Relaxed structures from a DFT study of interstitial Co at the coherent twin boundary on (111) in Ge (Fd-3m)

They can include metastable forms and reference structures, such as a clean host or a free molecule. Learned potentials proposed many of the starting structures, and made any amorphous part.

A guest at one site (CoGe240, charge +1, net moment 2 μB), relaxed in r2SCAN:
241
Lattice="12.042 -6.9525 0 0 13.9049 0 0 0 32.7976" pbc="T T T"
Ge 6.023 -3.477 2.439
Ge 10.034 -3.475 2.437
Ge 0 0 2.437
Ge 4.016 0 2.437
Ge 8.028 0 2.434
Ge 2.008 3.477 2.437
Ge 6.019 3.475 2.439
Ge 10.035 3.475 2.437
Ge 0 6.954 2.439
Ge 4.014 6.952 2.434
Ge 8.027 6.953 2.437
Ge 2.008 10.427 2.437
Ge 2.009 -1.159 3.249
Ge 0.001 2.319 3.248
Ge 10.035 5.793 3.249
Ge 8.031 -4.636 3.257
Ge 6.024 -1.158 3.251
Ge 10.035 -1.157 3.251
Ge 4.013 2.317 3.257
Ge 8.028 2.316 3.252
Ge 2.009 5.795 3.251
Ge 6.02 5.794 3.252
Ge 0.001 9.273 3.257
Ge 4.016 9.269 3.251
Ge 8.028 -4.635 5.713
Ge 2.008 -1.16 5.703
Ge 6.025 -1.158 5.705
Ge 10.031 -1.155 5.705
Ge 0 2.319 5.703
Ge 4.014 2.317 5.714
Ge 8.026 2.313 5.705
Ge 2.01 5.797 5.705
Ge 6.016 5.795 5.705
Ge 10.033 5.793 5.703
Ge 0 9.269 5.713
Ge 4.015 9.265 5.705
Ge 10.042 -5.797 6.522
Ge 4.018 -2.319 6.515
Ge 8.03 -2.317 6.532
Ge 2.001 1.155 6.522
Ge 6.021 1.157 6.532
Ge 10.035 1.16 6.532
Ge 0 4.639 6.515
Ge 4.013 4.635 6.532
Ge 8.025 4.633 6.516
Ge 2.009 8.113 6.532
Ge 6.022 8.11 6.532
Ge 0.001 11.595 6.522
Ge 10.019 -5.784 9.001
Ge 4.063 -2.346 8.99
Ge 8.031 -2.318 9.008
Ge 2.024 1.168 9.001
Ge 6.019 1.157 9.008
Ge 10.035 1.162 9.008
Ge 4.011 4.634 9.008
Ge 7.98 4.607 8.991
Ge 0 4.691 8.99
Ge 2.008 8.114 9.008
Ge 6.024 8.109 9.008
Ge 0 11.569 9
Ge 2.058 -1.189 9.819
Ge 6.032 -1.154 9.846
Ge 10.024 -1.151 9.845
Ge 8.026 2.304 9.845
Ge -0.001 2.376 9.82
Ge 2.016 5.801 9.845
Ge 6.008 5.798 9.845
Ge 9.984 5.764 9.819
Ge 4.015 9.256 9.845
Ge 8.018 -4.63 9.851
Ge 4.023 2.323 9.851
Ge 0 9.258 9.852
Co 0.001 -0.001 10.655
Ge 8.018 -4.628 12.3
Ge 2.024 -1.168 12.307
Ge 6.022 -1.158 12.298
Ge 10.035 -1.158 12.298
Ge 0.001 2.337 12.307
Ge 4.026 2.324 12.3
Ge 8.029 2.317 12.298
Ge 2.008 5.794 12.298
Ge 6.021 5.794 12.298
Ge 10.02 5.785 12.307
Ge 0.001 9.257 12.3
Ge 4.015 9.269 12.298
Ge 6.013 -3.472 13.123
Ge 10.019 -3.475 13.119
Ge 4.023 0.013 13.119
Ge 8.028 0 13.121
Ge 2.023 3.477 13.119
Ge 6.029 3.481 13.123
Ge 10.042 3.462 13.119
Ge 0 6.943 13.123
Ge 4.014 6.952 13.121
Ge 8.019 6.966 13.118
Ge 2 10.414 13.119
Ge 0 0 13.177
Ge 6.022 -3.476 15.579
Ge 10.036 -3.472 15.577
Ge 0 0 15.636
Ge 4.017 -0.002 15.576
Ge 8.028 0 15.577
Ge 2.007 3.48 15.577
Ge 6.021 3.476 15.578
Ge 10.032 3.475 15.576
Ge 0 6.953 15.579
Ge 4.014 6.953 15.577
Ge 8.026 6.95 15.576
Ge 2.011 10.428 15.576
Ge 10.021 -5.786 16.402
Ge 4.015 -2.318 16.396
Ge 8.027 -2.317 16.395
Ge 2.02 1.166 16.402
Ge 6.022 1.159 16.395
Ge 10.034 1.157 16.395
Ge 0 4.636 16.396
Ge 4.015 4.636 16.395
Ge 8.027 4.634 16.396
Ge 2.007 8.11 16.395
Ge 6.019 8.111 16.395
Ge 0 11.571 16.402
Ge 10.034 -5.793 18.859
Ge 4.014 -2.318 18.853
Ge 8.029 -2.318 18.852
Ge 2.009 1.159 18.859
Ge 6.021 1.158 18.852
Ge 10.035 1.159 18.852
Ge 0 4.635 18.853
Ge 4.014 4.635 18.852
Ge 8.028 4.635 18.853
Ge 2.007 8.111 18.852
Ge 6.021 8.111 18.852
Ge 0 11.586 18.859
Ge 8.025 -4.634 19.67
Ge 2.007 -1.16 19.67
Ge 6.021 -1.159 19.668
Ge 10.034 -1.159 19.668
Ge -0.001 2.318 19.67
Ge 4.016 2.318 19.67
Ge 8.027 2.317 19.668
Ge 2.007 5.793 19.668
Ge 6.02 5.793 19.668
Ge 10.034 5.793 19.669
Ge -0.001 9.267 19.67
Ge 4.014 9.269 19.668
Ge 8.028 -4.634 22.124
Ge 2.008 -1.159 22.123
Ge 6.022 -1.159 22.122
Ge 10.036 -1.158 22.122
Ge 0.001 2.318 22.123
Ge 4.015 2.318 22.124
Ge 8.029 2.318 22.122
Ge 2.008 5.794 22.122
Ge 6.022 5.794 22.122
Ge 10.036 5.794 22.123
Ge 0.001 9.269 22.124
Ge 4.015 9.27 22.122
Ge 6.02 -3.476 22.942
Ge 10.035 -3.476 22.941
Ge 0 0 22.942
Ge 4.014 0 22.941
Ge 8.028 0 22.941
Ge 2.007 3.476 22.941
Ge 6.021 3.476 22.942
Ge 10.035 3.476 22.941
Ge 0 6.951 22.942
Ge 4.014 6.952 22.941
Ge 8.027 6.952 22.941
Ge 2.007 10.428 22.941
Ge 6.021 -3.476 25.419
Ge 10.035 -3.476 25.419
Ge 0 0 25.419
Ge 4.014 0 25.419
Ge 8.028 0 25.419
Ge 2.007 3.476 25.419
Ge 6.021 3.476 25.419
Ge 10.035 3.476 25.419
Ge 0 6.952 25.419
Ge 4.014 6.952 25.418
Ge 8.028 6.952 25.419
Ge 2.007 10.428 25.419
Ge 8.029 -4.635 26.237
Ge 2.008 -1.159 26.238
Ge 6.022 -1.158 26.238
Ge 10.036 -1.159 26.238
Ge 0.001 2.318 26.238
Ge 4.015 2.318 26.237
Ge 8.029 2.318 26.238
Ge 2.008 5.794 26.238
Ge 6.022 5.794 26.238
Ge 10.036 5.794 26.238
Ge 0.001 9.27 26.237
Ge 4.015 9.27 26.238
Ge 8.028 -4.636 28.691
Ge 2.007 -1.159 28.692
Ge 6.021 -1.159 28.692
Ge 10.035 -1.159 28.691
Ge 0 2.317 28.692
Ge 4.014 2.317 28.691
Ge 8.028 2.317 28.691
Ge 2.007 5.793 28.692
Ge 6.021 5.793 28.691
Ge 10.034 5.793 28.692
Ge 0 9.27 28.691
Ge 4.014 9.27 28.691
Ge 10.035 -5.794 29.506
Ge 4.015 -2.318 29.507
Ge 8.028 -2.318 29.506
Ge 2.007 1.159 29.506
Ge 6.021 1.159 29.506
Ge 10.036 1.159 29.506
Ge 0 4.635 29.507
Ge 4.015 4.635 29.506
Ge 8.028 4.635 29.507
Ge 2.007 8.111 29.506
Ge 6.022 8.111 29.506
Ge 0 11.587 29.506
Ge 10.035 -5.794 31.963
Ge 4.015 -2.318 31.964
Ge 8.028 -2.318 31.962
Ge 2.007 1.159 31.962
Ge 6.021 1.159 31.962
Ge 10.035 1.158 31.962
Ge 0 4.635 31.964
Ge 4.014 4.634 31.962
Ge 8.027 4.634 31.964
Ge 2.007 8.111 31.962
Ge 6.021 8.111 31.962
Ge 0 11.587 31.962
Ge 6.023 -3.477 32.78
Ge 10.035 -3.476 32.778
Ge 0.001 0 32.777
Ge 4.015 0 32.778
Ge 8.029 0 32.776
Ge 2.008 3.476 32.778
Ge 6.021 3.476 32.78
Ge 10.036 3.476 32.778
Ge 0.001 6.954 32.78
Ge 4.015 6.953 32.776
Ge 8.028 6.953 32.778
Ge 2.008 10.428 32.778

A guest at one site (CoGe240, charge +1, net moment 2 μB), relaxed in r2SCAN:
241
Lattice="12.042 -6.9525 0 0 13.9049 0 0 0 32.7976" pbc="T T T"
Ge 10.034 -3.478 2.431
Ge 4.016 -0.007 2.43
Ge 8.024 -0.001 2.429
Ge 2.008 3.472 2.429
Ge 6.024 3.475 2.43
Ge 10.037 3.471 2.429
Ge 0.001 6.949 2.434
Ge 4.014 6.95 2.434
Ge 8.033 6.951 2.43
Ge 2.008 10.421 2.429
Ge 6.021 10.423 2.429
Ge -0.001 13.899 2.431
Ge 6.022 -1.166 3.247
Ge 10.032 -1.158 3.24
Ge 0.001 2.314 3.24
Ge 4.017 2.313 3.238
Ge 8.031 2.316 3.247
Ge 6.026 5.795 3.24
Ge 10.036 5.786 3.247
Ge 0.001 9.267 3.249
Ge 4.016 9.267 3.249
Ge 8.029 9.268 3.248
Ge 2.008 12.739 3.238
Ge 2.008 5.787 3.251
Ge 6.021 -1.171 5.701
Ge 10.021 -1.155 5.692
Ge -0.001 2.311 5.694
Ge 4.017 2.31 5.69
Ge 8.033 2.318 5.701
Ge 12.038 2.314 5.704
Ge 2.007 5.785 5.708
Ge 6.036 5.797 5.692
Ge 10.036 5.782 5.701
Ge 4.019 9.266 5.704
Ge 8.024 9.269 5.702
Ge 2.007 12.722 5.69
Ge 8.03 -2.321 6.532
Ge 12.025 -2.321 6.504
Ge 2.01 1.139 6.49
Ge 6.025 1.151 6.502
Ge 10.035 1.156 6.531
Ge 4.033 4.629 6.502
Ge 8.028 4.632 6.532
Ge 2.009 8.106 6.511
Ge 6.023 8.108 6.531
Ge 10.035 8.104 6.504
Ge 0.002 11.582 6.53
Ge 4.014 11.582 6.53
Ge 8.036 -2.321 9.011
Ge 11.921 -2.3 8.974
Ge 2.019 1.129 8.963
Ge 6.066 1.107 8.971
Ge 10.034 1.189 9.009
Ge 4.126 4.633 8.973
Ge 8.015 4.635 9.011
Ge 2.012 8.118 8.983
Ge 6.026 8.141 9.009
Ge 10.005 8.062 8.974
Ge 0.005 11.587 9.008
Ge 4.005 11.591 9.009
Co 2.006 3.479 9.44
Ge 8.043 -4.631 9.844
Ge 6.022 -1.186 9.846
Ge 8.02 2.325 9.844
Ge 10.032 5.767 9.846
Ge 0.009 9.269 9.846
Ge 4.011 9.274 9.847
Ge 11.925 -4.632 9.877
Ge 9.992 -1.104 9.881
Ge 4.138 2.301 9.876
Ge 1.995 5.833 9.885
Ge 6.05 5.845 9.878
Ge 2.002 12.746 9.869
Ge 8.028 -4.632 12.3
Ge 12.023 -4.63 12.329
Ge 6.024 -1.157 12.301
Ge 10.035 -1.151 12.33
Ge 2.007 -1.145 12.321
Ge 4.034 2.32 12.328
Ge 8.029 2.321 12.3
Ge 2.005 5.814 12.337
Ge 6.019 5.801 12.328
Ge 10.032 5.795 12.301
Ge 0.002 9.279 12.301
Ge 4.013 9.28 12.302
Ge 6.022 -3.472 13.12
Ge 10.02 -3.469 13.143
Ge 4.021 -0.001 13.133
Ge 8.022 0.008 13.129
Ge 12.035 0.018 13.14
Ge 2.007 3.481 13.116
Ge 6.034 3.483 13.141
Ge 10.034 3.48 13.12
Ge 4.018 6.97 13.138
Ge 8.032 6.96 13.128
Ge 12.033 6.952 13.132
Ge 2.007 10.435 13.124
Ge 12.039 -6.95 15.587
Ge 6.022 -3.474 15.579
Ge 10.03 -3.469 15.595
Ge 4.017 0.002 15.588
Ge 8.025 0.005 15.586
Ge 12.041 0.008 15.594
Ge 2.008 3.477 15.579
Ge 6.026 3.483 15.594
Ge 10.035 3.479 15.579
Ge 4.014 6.961 15.592
Ge 8.03 6.958 15.585
Ge 2.007 10.435 15.582
Ge 10.034 -5.789 16.405
Ge 4.015 -2.316 16.4
Ge 8.022 -2.312 16.404
Ge 2.006 1.16 16.397
Ge 6.02 1.164 16.405
Ge 10.031 1.164 16.403
Ge 0 4.639 16.398
Ge 4.013 4.639 16.398
Ge 8.033 4.641 16.403
Ge 12.04 4.637 16.399
Ge 2.006 8.119 16.404
Ge 6.023 8.116 16.402
Ge 10.035 -5.791 18.859
Ge 4.015 -2.316 18.856
Ge 8.025 -2.314 18.859
Ge 2.007 1.161 18.854
Ge 6.021 1.162 18.86
Ge 10.034 1.163 18.858
Ge 0.001 4.638 18.855
Ge 4.013 4.638 18.855
Ge 8.031 4.639 18.858
Ge 2.007 8.116 18.859
Ge 6.022 8.115 18.857
Ge -0.001 11.59 18.856
Ge 8.027 -4.632 19.672
Ge 2.006 -1.157 19.668
Ge 6.019 -1.156 19.673
Ge 10.034 -1.157 19.669
Ge 0 2.32 19.67
Ge 4.012 2.32 19.67
Ge 8.027 2.321 19.673
Ge 12.04 2.32 19.672
Ge 2.006 5.797 19.67
Ge 6.02 5.796 19.669
Ge 10.036 5.796 19.673
Ge 4.014 9.272 19.672
Ge 8.029 -4.633 22.125
Ge 2.008 -1.157 22.122
Ge 6.021 -1.157 22.125
Ge 10.036 -1.157 22.122
Ge 0.001 2.319 22.123
Ge 4.014 2.32 22.123
Ge 8.029 2.32 22.125
Ge 2.008 5.796 22.123
Ge 6.021 5.795 22.122
Ge 10.036 5.796 22.125
Ge 0 9.272 22.124
Ge 4.015 9.272 22.124
Ge 6.021 -3.475 22.943
Ge 10.035 -3.475 22.942
Ge 0 0.001 22.942
Ge 4.013 0.001 22.942
Ge 8.028 0.001 22.941
Ge 2.007 3.478 22.941
Ge 6.02 3.477 22.942
Ge 10.035 3.478 22.943
Ge 0 6.954 22.941
Ge 4.014 6.954 22.941
Ge 8.028 6.953 22.941
Ge 2.007 10.43 22.941
Ge 6.021 -3.476 25.419
Ge 10.035 -3.477 25.418
Ge 0 0 25.418
Ge 4.013 0 25.418
Ge 8.028 0 25.418
Ge 2.007 3.476 25.418
Ge 6.021 3.476 25.418
Ge 10.035 3.476 25.419
Ge 0 6.952 25.418
Ge 4.014 6.952 25.418
Ge 8.028 6.952 25.418
Ge 2.007 10.429 25.418
Ge 8.029 -4.635 26.236
Ge 2.008 -1.159 26.236
Ge 6.022 -1.158 26.236
Ge 10.036 -1.159 26.236
Ge 0.001 2.318 26.236
Ge 4.014 2.318 26.236
Ge 8.029 2.318 26.236
Ge 2.008 5.794 26.236
Ge 6.022 5.794 26.236
Ge 10.036 5.794 26.236
Ge 0.001 9.27 26.236
Ge 4.015 9.27 26.236
Ge 6.021 -1.16 28.689
Ge 10.035 -1.161 28.689
Ge 0 2.316 28.689
Ge 4.013 2.316 28.689
Ge 8.028 2.316 28.689
Ge 2.007 5.792 28.688
Ge 6.021 5.792 28.689
Ge 10.035 5.792 28.689
Ge 0 9.268 28.689
Ge 4.014 9.268 28.689
Ge 8.028 9.268 28.689
Ge 2.007 12.744 28.689
Ge 10.036 -5.795 29.502
Ge 8.028 -2.319 29.502
Ge 2.007 1.157 29.503
Ge 6.021 1.158 29.502
Ge 10.036 1.157 29.503
Ge 0 4.634 29.503
Ge 4.015 4.634 29.503
Ge 8.029 4.634 29.502
Ge 2.007 8.109 29.502
Ge 6.021 8.109 29.503
Ge 0.001 11.586 29.502
Ge 4.014 11.586 29.502
Ge 8.028 -2.32 31.958
Ge 2.007 1.155 31.959
Ge 6.021 1.157 31.957
Ge 10.036 1.155 31.959
Ge 0 4.633 31.958
Ge 4.015 4.633 31.958
Ge 8.029 4.633 31.958
Ge 2.007 8.107 31.957
Ge 6.021 8.108 31.959
Ge 10.036 8.109 31.957
Ge 0.001 11.584 31.958
Ge 4.014 11.584 31.957
Ge 10.035 -3.478 32.773
Ge 4.015 -0.004 32.772
Ge 8.027 -0.002 32.772
Ge 2.008 3.474 32.771
Ge 6.023 3.474 32.772
Ge 10.036 3.473 32.772
Ge 0.002 6.95 32.775
Ge 4.014 6.95 32.775
Ge 8.031 6.951 32.772
Ge 2.008 10.424 32.772
Ge 6.022 10.425 32.772
Ge 0 13.902 32.772

A guest at one site (CoGe240, charge +1, net moment 2 μB), relaxed in r2SCAN:
241
Lattice="12.042 -6.9525 0 0 13.9049 0 0 0 32.7976" pbc="T T T"
Ge 12.041 -6.951 2.436
Ge 6.019 -3.474 2.435
Ge 10.034 -3.475 2.438
Ge 4.012 0.002 2.436
Ge 8.026 0.002 2.434
Ge 12.039 0.001 2.433
Ge 2.006 3.478 2.436
Ge 6.02 3.477 2.438
Ge 10.034 3.478 2.434
Ge 4.013 6.954 2.434
Ge 8.026 6.955 2.433
Ge 2.006 10.43 2.438
Ge 8.026 -4.632 3.249
Ge 6.02 -1.156 3.25
Ge 10.033 -1.156 3.249
Ge 8.029 2.319 3.25
Ge 12.04 2.318 3.248
Ge 2.005 5.797 3.246
Ge 6.021 5.797 3.248
Ge 10.033 5.796 3.247
Ge 4.014 9.271 3.249
Ge 2.006 -1.156 3.252
Ge 0.001 2.318 3.252
Ge 4.012 2.319 3.252
Ge 8.022 -4.632 5.702
Ge 6.018 -1.156 5.704
Ge 10.029 -1.155 5.702
Ge -0.001 2.318 5.706
Ge 4.012 2.32 5.706
Ge 8.029 2.318 5.703
Ge 12.037 2.317 5.7
Ge 2.003 5.801 5.699
Ge 6.02 5.798 5.7
Ge 10.028 5.795 5.7
Ge 4.014 9.269 5.702
Ge 2.004 12.746 5.706
Ge 10.03 -5.79 6.515
Ge 8.026 -2.315 6.524
Ge 12.038 -2.312 6.513
Ge 2.008 1.159 6.53
Ge 6.022 1.163 6.52
Ge 10.034 1.16 6.529
Ge 4.012 4.644 6.511
Ge 8.023 4.635 6.521
Ge 12.035 4.635 6.513
Ge 2.005 8.118 6.521
Ge 6.02 8.112 6.529
Ge 4.013 11.586 6.519
Ge 8.026 -2.315 9.002
Ge 12.032 -2.303 8.987
Ge 2.005 1.161 9.015
Ge 6.028 1.166 8.996
Ge 10.034 1.161 9.008
Ge 8.021 4.636 8.998
Ge 12.031 4.628 8.986
Ge 4.017 4.652 8.984
Ge 2.004 8.121 8.997
Ge 6.019 8.113 9.008
Ge 10.02 8.116 8.99
Ge 4.014 11.581 8.995
Ge 8.022 -4.629 9.831
Ge 12.027 -4.623 9.797
Ge 6.013 -1.153 9.809
Ge 10.028 -1.157 9.831
Ge 4.022 2.337 9.803
Ge 8.029 2.322 9.831
Ge 12.04 2.319 9.832
Ge 2.002 5.799 9.8
Ge 6.02 5.795 9.831
Ge 10.03 5.798 9.803
Ge 4.012 9.269 9.831
Ge 1.997 12.73 9.805
Ge 12.016 -4.603 12.248
Ge 9.978 5.791 12.25
Ge 1.986 5.861 12.246
Ge 8.028 -4.631 12.285
Ge 6.031 -1.158 12.258
Ge 10.034 -1.167 12.286
Ge 8.053 2.308 12.286
Ge 12.04 2.326 12.287
Ge 4.072 2.42 12.254
Ge 6.013 5.784 12.287
Ge 4.037 9.256 12.286
Ge 1.961 12.628 12.256
Co 2.011 1.157 12.689
Ge 6.024 -3.468 13.118
Ge 10.026 -3.477 13.146
Ge 8.03 -0.003 13.119
Ge 12.02 0.014 13.118
Ge 10.044 3.487 13.117
Ge 2.052 3.593 13.147
Ge 4.016 6.945 13.117
Ge 11.987 6.854 13.149
Ge 8.004 6.963 13.118
Ge 4.042 -0.031 13.156
Ge 6.08 3.48 13.155
Ge 2.028 10.361 13.159
Ge 6.029 -3.478 15.576
Ge 10.044 -3.482 15.599
Ge 4.029 -0.011 15.61
Ge 8.034 -0.005 15.576
Ge 2.017 3.492 15.602
Ge 6.026 3.473 15.606
Ge 10.037 3.476 15.575
Ge 8.027 6.949 15.575
Ge 12.036 6.935 15.603
Ge 0.003 6.954 15.575
Ge 4.016 6.952 15.575
Ge 2.012 10.424 15.608
Ge 8.031 -2.32 16.402
Ge 2.01 1.157 16.391
Ge 6.037 1.153 16.413
Ge 10.038 1.158 16.395
Ge 0.002 4.642 16.408
Ge 4.024 4.643 16.417
Ge 8.036 4.635 16.406
Ge 12.039 4.62 16.418
Ge 2.01 8.101 16.407
Ge 6.023 8.109 16.395
Ge 10.029 8.104 16.407
Ge 4.025 11.574 16.416
Ge 8.032 -2.32 18.859
Ge 2.007 1.159 18.854
Ge 6.027 1.155 18.867
Ge 10.037 1.158 18.854
Ge 0.003 4.637 18.863
Ge 4.021 4.637 18.87
Ge 8.033 4.635 18.862
Ge 2.009 8.106 18.863
Ge 6.023 8.111 18.854
Ge 10.035 8.107 18.863
Ge 0.002 11.58 18.871
Ge 4.019 11.583 18.869
Ge 2.009 -1.16 19.673
Ge 6.026 -1.163 19.679
Ge 10.036 -1.158 19.674
Ge 0 2.317 19.672
Ge 4.016 2.315 19.673
Ge 8.032 2.317 19.676
Ge 2.01 5.791 19.68
Ge 6.027 5.795 19.678
Ge 10.038 5.791 19.68
Ge 0.001 9.262 19.678
Ge 4.016 9.264 19.677
Ge 8.028 9.268 19.674
Ge 8.029 -4.636 22.127
Ge 2.01 -1.158 22.127
Ge 6.025 -1.16 22.131
Ge 10.037 -1.158 22.128
Ge 0.002 2.317 22.126
Ge 4.016 2.316 22.127
Ge 8.032 2.317 22.129
Ge 2.009 5.792 22.132
Ge 6.025 5.795 22.13
Ge 10.037 5.793 22.132
Ge 0.002 9.267 22.13
Ge 4.017 9.267 22.13
Ge 10.036 -3.477 22.944
Ge 0.002 -0.001 22.946
Ge 4.016 -0.002 22.947
Ge 8.03 -0.001 22.948
Ge 2.008 3.474 22.947
Ge 6.022 3.475 22.944
Ge 10.037 3.475 22.949
Ge 0.001 6.95 22.949
Ge 4.016 6.95 22.949
Ge 8.03 6.952 22.949
Ge 2.008 10.428 22.944
Ge 6.022 10.427 22.948
Ge 6.022 -3.477 25.424
Ge 10.035 -3.477 25.421
Ge 0.001 0 25.423
Ge 4.015 -0.001 25.423
Ge 8.029 0 25.424
Ge 2.007 3.475 25.423
Ge 6.021 3.476 25.421
Ge 10.036 3.475 25.424
Ge 0 6.951 25.425
Ge 4.015 6.952 25.425
Ge 8.029 6.952 25.425
Ge 2.007 10.428 25.421
Ge 8.03 -4.634 26.241
Ge 2.008 -1.159 26.241
Ge 6.023 -1.159 26.241
Ge 10.036 -1.159 26.242
Ge 0.001 2.318 26.24
Ge 4.015 2.317 26.241
Ge 8.029 2.318 26.241
Ge 2.008 5.793 26.242
Ge 6.023 5.793 26.241
Ge 10.037 5.794 26.242
Ge 0.002 9.27 26.241
Ge 4.015 9.27 26.241
Ge 8.028 -4.635 28.694
Ge 2.006 -1.159 28.693
Ge 6.02 -1.159 28.694
Ge 10.034 -1.159 28.694
Ge -0.001 2.317 28.693
Ge 4.013 2.317 28.694
Ge 8.027 2.318 28.694
Ge 2.006 5.793 28.695
Ge 6.02 5.793 28.694
Ge 10.035 5.794 28.695
Ge 0 9.27 28.694
Ge 4.013 9.27 28.694
Ge 10.035 -5.793 29.508
Ge 4.014 -2.317 29.508
Ge 8.028 -2.317 29.509
Ge 2.007 1.159 29.507
Ge 6.021 1.159 29.508
Ge 10.035 1.159 29.507
Ge 0 4.635 29.508
Ge 4.014 4.635 29.508
Ge 8.028 4.635 29.508
Ge 2.007 8.112 29.508
Ge 6.021 8.112 29.507
Ge 0 11.588 29.508
Ge 10.034 -5.793 31.963
Ge 4.012 -2.316 31.963
Ge 8.027 -2.317 31.964
Ge 12.041 -2.317 31.963
Ge 2.006 1.16 31.963
Ge 6.019 1.16 31.963
Ge 10.033 1.16 31.962
Ge 4.013 4.635 31.963
Ge 8.026 4.636 31.963
Ge 2.006 8.112 31.963
Ge 6.02 8.112 31.962
Ge -0.001 11.588 31.963
Ge 6.02 -3.475 32.777
Ge 10.035 -3.475 32.78
Ge 0 0.001 32.778
Ge 4.013 0.001 32.778
Ge 8.027 0.001 32.777
Ge 12.041 0.001 32.776
Ge 2.007 3.477 32.778
Ge 6.02 3.477 32.779
Ge 10.035 3.478 32.777
Ge 4.014 6.954 32.776
Ge 8.027 6.954 32.776
Ge 2.007 10.43 32.779
